{"formula": "Co solute at the Σ9 (114)[1-10] STGB in fcc Cu", "case": "solute coverage 0.92 atoms/nm²", "xc": "RPBE", "remark": "the same calculation in r2SCAN missed its lab check; a lower structure may exist; the solute's site lies off the boundary plane", "segregation energy at the most favorable segregation site, referenced to the lowest-energy bulk Cu site (negative means segregation is favorable) [eV]": 0.06}